Simulation summary

compound  symmetry  system  method  remark  result
amorphous indium gallium zinc oxide with an atomic ratio of In:Ga:Zn = 2:1:3  -  O atom (bonded to 3 In and 1 Ga; 2.75 Å from the defect) at an O vacancy holding two H (charge 0; as two H on metals; the missing O was bonded to 1 In and 2 Zn; nearest metals Zn at 2.2 Å, In at 2.2 Å, Zn at 2.4 Å, In at 2.9 Å and Zn at 3.2 Å)  r²SCAN  not checked against measurements; a learned potential made the glass; with the core hole its sign may differ  initial-state O 1s binding energy relative to the average for oxygen in the defect-free film 0.20 eV; initial-state O 1s core-level binding energy shift relative to the same atom in the defect-free structure -0.10 eV
1T-hafnium disulfide  P-3m1  interstitial P atom  DD-RSH-CAM  a lower state may be missing; the guest may have taken a host atom's site; a further charge may be stable; this method missed its lab check  maximum stable charge state 3 e
alpha-Al2O3  R-3c  C on Al's site next to interstitial H, charge +2, C1 symmetry, atom: the defect's H, with 1 O as neighbours  r²SCAN  may depend on the cell's size and k-points  Einstein frequency along the stiffest axis (all other atoms fixed) 2791 1/cm; Einstein wavenumber along the intermediate principal axis (all other atoms fixed) 1286 1/cm; Einstein wavenumber along the softest principal axis (all other atoms fixed) 1095 1/cm
an extra F atom in amorphous Ti42Si8N50  -  mean over cells, at the highest saddle of the easiest endless path  r²SCAN  a learned potential made the glass  distance from F to the nearest host atom 1.90 Å; coordination number of F 4.3
decomposition of surface-bound CH2OH to surface-bound CH2 and OH on aluminum-terminated RuAl(100)  -  -  optB88-vdW//rev-vdW-DF2  the same calculation in rev-vdW-DF2 missed its lab check  activation energy from the adsorbed reactant 0.51 eV
the reaction 1/2 [RhCl(PF3)2]2(g) + 1/4 N2H4(g) → Rh(s) + 2 PF3(g) + 1/4 N2(g) + HCl(g)  -  -  ωB97M-V with measured sublimation enthalpies  this method missed its lab check  change in enthalpy on reaction, ΔH, at 298 K 0.38 eV
cubic IrAl  Pm-3m  bound H–vacancy pair, with the vacancy on the Ir site,, H coordination: 1 Ir + 4 Al, incl. E_f of the Ir vacancy, μ_H from H2(g), μ_Ir from elemental Ir  r²SCAN  not checked against measurements; the real crystal is probably full of vacancies, unlike this ideal one  dissolution energy neglecting zero-point vibrations 1.40 eV; ZPE-corrected solution energy 1.48 eV
vapor-phase conversion of IrCl3 into IrH(NH2)Cl3 via NH3 oxidative addition  -  -  ωB97M-V//ωB97X-D3(BJ)  this method missed its lab check on activation energies; spin-contaminated; strong spin-orbit coupling is left out  H(TS) − H(separated reactants) at 298 K on the singlet (S = 0) surface 13.2 kJ/mol
gas-phase reaction Mo(MeCp)(CO)(NO) + cyclo[NHSiH2NHSiH2] → MoH(cyclo[NSiH2NHSiH2])(MeCp)(CO)(NO)  -  second reactant: a molecular model of a silazane ring of two Si; surface modeled: silicon nitride  PBE0-D3(BJ)//ωB97X-D3(BJ)  not checked against measurements; a structure keeps a stray imaginary mode  enthalpy change of the reaction at 298 K -85.6 kJ/mol
gas-phase reaction InH2(SiH3) → InH2 + SiH3  -  -  a collision-limit estimate on ωB97M(2)//PBE0-D3(BJ)  not checked against measurements  log10 of an upper bound on the high-pressure rate constant in s⁻¹ at 200 °C -12.8; log10 of an upper bound on the high-pressure rate constant in s⁻¹ at 300 °C -7.8; log10 of an upper bound on the high-pressure rate constant in s⁻¹ at 400 °C -4.2
a-Si3N4 surface bearing 4.3 NH2 groups and 4.3 NH groups per nm²  -  reaction N-H* + Mo(MeCp)(CO)2(NO) → N-Mo(CO)2(NO)* + MeCpH (Mo(MeCp)(CO)2(NO) = dicarbonyl(methylcyclopentadienyl)(nitrosyl)molybdenum) at a full inhibitor layer of acetic acid (bound by AcOH + NH2* → C2H3O2* + NH3; 4.3 per nm²), less one molecule per cell,, A = 1.16 nm², P = 10 Pa  transition-state theory on HSE06-D3(BJ)//r2SCAN+rVV10  not checked against measurements; its edge-sharing tetrahedra may be unusually reactive; one patch of a glass that a learned potential made; the slab has a lower form; with estimated vibrations  log10 of the rate constant from the adsorbed state in s⁻¹ at 250 °C -11.6
surface-hydroxylated m-HfO2(-111) (2.3 OH_t and 2.3 OH_br per nm²)  -  Hf atom (in C3H9HfNO; bonded to N and O, and to 3 O of the surface) of the adsorbed product of the step (O)2Hf(NEtMe)2* + H2O → (O)2Hf(NEtMe)(OH)* + HNEtMe (earlier: Hf(NEtMe)4 binds at O-H and loses NEtMe as HNEtMe, then the grafted group loses NEtMe as HNEtMe to another O-H), coverage = 0.76/nm2  PBEsol ΔSCF on r2SCAN+rVV10 geometries  not checked against measurements; the product may have lower forms; less sure for a transition metal in a compound  Hf 4f7/2 BE shift (ref. Hf bound to 4 N in gaseous TEMAH) 0.63 eV
amorphous SiO2 with 4.1 OH per nm²  -  (cyclopentadienyl)trimethoxohafnium adsorbed on a full inhibitor layer of (dimethylamino)trimethylsilane (bound by SiMe3(NMe2) + H* → SiC3H9* + C2H7N; 2.8 per nm²), less one molecule per cell,, 1.45 nm² cell  r2SCAN+rVV10  one patch of a glass that a learned potential made; the slab has a lower form  closest Hf···O contact, Hf of the molecule to O of the surface 3.37 Å; vertical distance of the precursor's Hf above the undisturbed layer's highest heavy atom 0.5 Å; adsorbate net charge from Bader analysis 0.01 e
bare Cu(111)  -  reaction HfCp(NMe2)3 → Hf(C5H5)(NMe2)2* + NMe2* (HfCp(NMe2)3 = (cyclopentadienyl)tris(dimethylamido)hafnium) at a full inhibitor layer of HCOOH (bound by HCOOH → CHO2* + ½ H2; 6.7 per nm²), 1.48 nm² cell  rev-vdW-DF2//r2SCAN+rVV10  not checked against measurements; a lower path may exist; a surface atom is drawn up, over an unknown barrier; from a constrained structure, not a true saddle; the inhibitors move aside, over an unknown barrier  E_TS relative to the separated reactants 1.23 eV; E_TS − E_IS, with the adsorbed state as initial state (IS) 2.07 eV; change in transition-state energy on inhibition, inhibited minus uninhibited, most favourable site on each surface 1.42 eV
Si0.5Ge0.5(100)-(2×1):H (1 H per dimer atom)  -  reaction Ru(tmm)(CO)3 → Ru(tmm)(CO)2* + CO (Ru(tmm)(CO)3 = tricarbonyl(trimethylenemethane)ruthenium), 1.22 nm² supercell  r2SCAN+rVV10  this method missed its lab check on barriers; one random arrangement of the alloy  E_TS − E_IS, with the adsorbed state as initial state (IS) 1.72 eV; E_TS relative to the separated reactants 1.29 eV
an isolated pair of neutral Si and Nb atoms  -  lowest electronic state found, relative to the separate atoms  scalar-relativistic r2SCAN  not checked against measurements  interaction energy at a separation of 0.2 Å 10557.5 eV; interaction energy at a separation of 0.25 Å 6473.8 eV; interaction energy at a separation of 0.3 Å 4222.0 eV; interaction energy at a separation of 0.35 Å 2912.9 eV; interaction energy at a separation of 0.4 Å 2099.7 eV; interaction energy at a separation of 0.45 Å 1534.9 eV
charge-compensated Gd/Ce co-doped polar orthorhombic HfO2 (Pca2_1) with Gd on 6.25% and Ce on 3.12% of cation sites and vacancies on 1.56% of O sites  -  stress-free, single Hf29Gd2CeO63 special quasirandom structure, collective polarization reversal through the nonpolar tetragonal intermediate  HSE06 on r2SCAN+rVV10 geometries  4f levels left out  calculated electronic band gap (at the transition state) 4.0 eV
interfacial Ge dangling bond (O₂Ge back-bonds) at the Ge(001)/GeO2 interface, structural model 2  -  1.1 Å into the amorphous GeO2 from interface 1, total charge 0, reaction: Ge• + H2O → Ge-OH + H  LC-ωPBE  one path at one site in one model; the released atom ends up bonded, not free; an end point may not be fully relaxed; may include a change elsewhere in the stack; more than one step, with one saddle converged; not checked against measurements  transition-state energy, E_TS, with the bare neutral dangling bond and H2O in the gas phase as the energy zero 1.33 eV
amorphous In-Zn oxide (In:Zn = 1:1)  -  Zn atom (bonded to 4 O at 1.95 to 2.16 Å), defect-free, quenched sample 3  r²SCAN  such values missed their lab check; a learned potential made the glass  QCC C_Q for Zn-67 50.3 MHz; η (EFG) 0.45
dissociative ionization of gaseous HfCl3(NH2) by electron impact to give HfCl3 + NH2⁺ + 2 e⁻  -  -  ωB97M-V//ωB97X-D3(BJ)  not checked against measurements  0 K thermochemical threshold energy 15.77 eV
regular Si-Si bond near the Si4O5N2/Si(001) interface  -  1.0 Å into Si from interface 1, site bonded to 1 O and 3 Si  HSE  one site in one model  net spin magnetic moment in charge state 0 0.00 Bohr magnetons; shortest distance between Si atoms on opposite sides of the vacancy, charge state 0 2.51 Å
gaseous ReI5⁺  -  quartet, rearranged, cation of: rhenium pentaiodide  ωB97M-V//ωB97X-D3(BJ)  the doublet is spin-contaminated, so the true gap may differ much; a ground state's spin is unsure  electronic spin-state splitting E_doublet − E_quartet 0.04 eV
the aqueous equilibrium [Cu(C6H5N3)(H2O)2]⁺ ⇌ [Cu(C6H4N3)(H2O)] + H2O + H⁺  -  ligand, in any protonation state: benzotriazole  r2SCAN-D4/SMD//B3LYP-D4 with 12 explicit outer waters  the same calculation in ωB97M-V/SMD missed its lab check; the method's mean absolute error on like measurements is 2.6 log units  acid dissociation constant (pKa) at 25 °C 2.2
bare Ru(0001) surface  -  MoO2Cl2 adsorbed on a full inhibitor layer of pyridine (bound by pyridine → pyridine*; 2.5 per nm²), 1.57 nm² supercell  rev-vdW-DF2//r2SCAN+rVV10  not checked against measurements; the inhibitors move aside, over an unknown barrier  energy change on adsorption of the intact molecule (negative if bound) -1.87 eV
amorphous In-Ga oxide (In:Ga = 1:2)  -  O atom (bonded to 1 In and 3 Ga; to 1 In and 2 Ga without the defect; 3.02 Å from the defect) at interstitial H (charge -1; as a hydroxyl; nearest metals Ga at 2.3 Å, Ga at 2.5 Å, In at 2.7 Å, Ga at 2.9 Å and In at 3.1 Å)  HSE06 on r2SCAN geometries  such values missed their lab check; a learned potential made the glass; metals trap two of the electrons, and in HSE06 such forms are almost never as stable as charge +1  C_Q(¹⁷O) -3.78 MHz
HI/RhAl(110) with mixed Al/Rh termination  -  -  rev-vdW-DF2  some starts fell apart, so it may be short-lived  change in zero-point vibrational energy (ZPVE) upon adsorption 0.03 eV; Bader net charge Q_ads 0.12 e; adsorption-induced work function change at a coverage of one adsorbate per 1.01 nm² -0.58 eV; harmonic ν_max of the adsorbate 2013 1/cm
a-InGaZnO4 obtained at a quenching rate of 270 K ps⁻¹  -  In atom (neighbours O at 2.11, 2.12, 2.12, 2.17 and 2.21 Å; nearest metal Zn at 3.13 Å; 4.8 Å from the defect) at an O vacancy (charge +1; the missing O was bonded to 1 In, 1 Ga and 2 Zn; nearest metals Ga at 1.9 Å, In at 2.2 Å, Zn at 2.4 Å, Zn at 2.6 Å and Ga at 3.4 Å)  r²SCAN  a learned potential made the glass; this form is never the stable one in HSE06  site-projected s spin magnetisation (PAW sphere) 0.001 electrons; p-orbital spin population in the atom's PAW sphere 0.001 electrons; l = 2 spin population in the atom's PAW augmentation sphere 0.001 electrons
amorphous indium gallium zinc oxide with an atomic ratio of In:Ga:Zn = 2:1:1  -  O atom (bonded to 2 In and 1 Ga; 2.90 Å from the defect) at an O vacancy holding one H (charge +1; as H on metal; the missing O was bonded to 1 In and 2 Ga; nearest metals In at 1.9 Å, Ga at 2.4 Å, Ga at 2.7 Å, Zn at 3.2 Å and Zn at 3.3 Å)  r²SCAN  such values missed their lab check; a learned potential made the glass  C_Q(¹⁷O) -4.00 MHz; η (EFG) 0.71
the aqueous half-reaction [CrO3F]⁻ + 2 H2O + 3 H⁺ + 3 e⁻ ⇌ [CrF(OH)3(H2O)2]⁻  -  -  ωB97M-V/SMD//B3LYP-D4 with 12 explicit outer waters  the method's mean absolute error on like measurements is 0.19 V  standard redox potential (vs. SHE) 1.51 V
cubic scandium trialuminide  Pm-3m  free-standing wire, 0.8 nm across and running along [100],, 12 atoms/cell, cell formula Al9Sc3  RPBE on rescaled r2SCAN geometries  not checked against measurements  energy ΔE above the bulk crystalline phase (T = 0 K) 0.822 eV/atom; excess energy normalized by the nominal surface area at 0 K 1.50 J m-2
an O vacancy in amorphous In-Ga-Zn oxide (In:Ga:Zn = 2:3:1)  -  -  HSE06 (relaxed in HSE06)  a learned potential made the glass; not checked against measurements  standard deviation across samples of the long-range diffusion barrier starting from the lowest-energy site, charge +2 0.27 eV
parallel bilayer of H-MoTe2 midway between AbA BcB and AbA CaC stacking  -  anions in capital letters, lowest plane first, gate-doped equally from both sides, carrier distribution at 300 K, atoms not allowed to move  rev-vdW-DF2  not checked against measurements  electronic free energy measured from the AbA BcB registry at an n-type carrier density of 3×10¹³ cm⁻² 22.25 meV per unit cell